Computed values

[PBEsol] FeMnP2 (Cm, #8): N(E) within ~0.4 eV of EF = 0.736 states/eV per atom, electron spin polarization in an energy window around EF = -13.07 %, largest local magnetic moment (spin contribution) = 0.604 Bohr magnetons, ΔE relative to the Pmn21 configuration = 4.520 meV per atom
[PBEsol] Co9Ta2Ti (P4/mmm, #123): N(E) within ~0.4 eV of EF = 1.148 states/eV per atom
[PBEsol] HfW2TiO8 (Cmmm), +1% uniaxial strain along [001], other dimensions held: N(E) within ~0.4 eV of EF = 0.414 states/eV per atom, E_strain = 1.409 meV per atom, uniaxial stress (tension positive) = 4.470 GPa
[r²SCAN+D3(BJ)] Mo3ReS5Se3 (P3m1, #156), +2.4% uniaxial strain along [11-20], other dimensions held: N(E) within ~0.4 eV of EF = 0.298 states/eV per atom, E_strain = 4.714 meV per atom, uniaxial stress (tension positive) = 3.142 GPa
[PBE] NbZrAlN3 (I4mm), on the lattice of NbZrCrN3: N(E) within ~0.4 eV of EF = 0.299 states/eV per atom
[LDA] C7GeSi7Sn (P3m1, #156): N(E) within ~0.4 eV of EF = 0.139 states/eV per atom
[r²SCAN+D3(BJ)] B5GaN3P3 (P3m1, #156), at 4.5 GPa: N(E) within ~0.4 eV of EF = 0.093 states/eV per atom
[r²SCAN] C3TaV2 (P-6m2, #187), on the lattice of TaNb2C3: N(E) within ~0.4 eV of EF = 0.630 states/eV per atom
[LDA] B5N8Sc3 (P3m1, #156): N(E) within ~0.4 eV of EF = 0.277 states/eV per atom
[LDA] γ-Si3Ta5 (remark: doubtful: the average over energy may be far from the value at the Fermi level itself, and can even change the other way): N(E) within ~0.4 eV of EF = 0.640 states/eV per atom
[PBEsol] δ-MoN (P63mc), -1% uniaxial strain along [1-100] (remark: doubtful: the cells may differ in a second way, such as a distortion that only some of them made, so their differences needn't come from the stated change): N(E) within ~0.4 eV of EF = 0.413 states/eV per atom, E_strain = 1.727 meV per atom, uniaxial stress (tension positive) = -5.057 GPa
[LDA] Ge7Ni16Ti6 (Fm-3m, #225): N(E) within ~0.4 eV of EF = 0.712 states/eV per atom
[PBEsol] Hf2O8TiW (C2/m, #12) (remark: doubtful): N(E) within ~0.4 eV of EF = 0.525 states/eV per atom
[PBEsol] A7 Sb (remark: doubtful: the k-mesh, or the interpolation on it, may be too coarse): N(E) within ~0.4 eV of EF = 0.201 states/eV per atom
[PBEsol] InWO3 (Pm-3m), started as R3c (remark: doubtful): N(E) within ~0.4 eV of EF = 0.248 states/eV per atom
[PBEsol] TaNbN2 (Fdd2): N(E) within ~0.4 eV of EF = 0.185 states/eV per atom, ΔE relative to the Pmma configuration = -0.719 meV per atom
[PBEsol] Al6CoCu4Ir (P2/m, #10), at 8 GPa: N(E) within ~0.4 eV of EF = 0.335 states/eV per atom
[PBE] Nb2O8RuW (Pmmm, #47): N(E) within ~0.4 eV of EF = 0.430 states/eV per atom
[RPBE] Co6Nb7 μ phase, +4.5% biaxial strain in the (0001) plane: N(E) within ~0.4 eV of EF = 1.156 states/eV per atom
[rev-vdW-DF2] Al2B4N5P (Amm2): N(E) within ~0.4 eV of EF = 0.127 states/eV per atom
[r²SCAN+D3(BJ)] ordered WVS2.5Te1.5 (Cm, #8): N(E) within ~0.4 eV of EF = 0.418 states/eV per atom
[PBE] CoMn2Ni (Pmmm, #47), +2.25% biaxial strain in the (100) plane, other dimensions held: N(E) within ~0.4 eV of EF = 1.233 states/eV per atom, electron spin polarization in an energy window around EF = -28.07 %, largest local magnetic moment (spin contribution) = 2.778 Bohr magnetons, E_strain = 5.010 meV per atom, ⟨σ∥⟩ (tension positive) = 4.896 GPa
[PBE] CuMg7O8 (P2/m, #10): N(E) within ~0.4 eV of EF = 0.147 states/eV per atom, electron spin polarization in an energy window around EF = -84.09 %, largest local magnetic moment (spin contribution) = 0.596 Bohr magnetons
[LDA] NbMoCSi (P3m1), P3m1 order with 57% unlike pairs: N(E) within ~0.4 eV of EF = 0.594 states/eV per atom
[r²SCAN] Co9TaTiW (P3m1, #156), -2.4% uniaxial strain along [0001]: N(E) within ~0.4 eV of EF = 0.821 states/eV per atom, E_strain = 10.33 meV per atom, uniaxial stress (tension positive) = -11.97 GPa
[LDA] Hf5Si3 (P63/mcm), on the lattice of Ti5Si3: N(E) within ~0.4 eV of EF = 0.376 states/eV per atom
[PBEsol] Cu5In3O4 (Pm, #6), at 4 GPa: N(E) within ~0.4 eV of EF = 0.190 states/eV per atom
[rVV10] Hf2Co21B6 (Fm-3m): N(E) within ~0.4 eV of EF = 1.087 states/eV per atom, electron spin polarization in an energy window around EF = -42.88 %, largest local magnetic moment (spin contribution) = 1.612 Bohr magnetons
[PBE+U] layered perovskite MoO4Sr2: N(E) within ~0.4 eV of EF = 0.344 states/eV per atom
[r²SCAN] Sr2TiIrO6 (P4/mbm) (remark: doubtful: the average over energy may be far from the value at the Fermi level itself, and can even change the other way): N(E) within ~0.4 eV of EF = 0.321 states/eV per atom
[r²SCAN] In2GaTe2S2 (Pm): N(E) within ~0.4 eV of EF = 0.255 states/eV per atom
[PBE] TaCr5N6 (P-6m2), +3% biaxial strain in the (0001) plane, other dimensions held: N(E) within ~0.4 eV of EF = 0.777 states/eV per atom, E_strain = 34.56 meV per atom, ⟨σ∥⟩ (tension positive) = 20.11 GPa